Calculated properties

[r²SCAN] CuAg5 (Cm): nearest neighbours (Cu–Ag) = 2.74 Å, nearest neighbours (Ag–Ag) = 2.79 Å
[r²SCAN] HfAu6Al (C2/m): quadrupole coupling size (Al) = 4.71 MHz, highest NQR line (Al) = 1.27 MHz
[r²SCAN] Ba3Tm4O9 (R32): mean Bader charge (Ba) = 1.53 e, mean Bader charge (Tm) = 2.12 e, mean Bader charge (O) = -1.45 e
[r2SCAN+rVV10 shifted to the HSE06 gap] BiMo2O7(O3) (P21/m): onset of direct absorption at 1 per μm = 4.03 eV, calculated onset above band gap = 0.82 eV, onset of direct absorption at 10 per μm = 4.07 eV, direct absorption at 589 nm = 0.00 per μm, efficiency of an ideal solar cell 0.5 μm thick by direct absorption = 0.3 %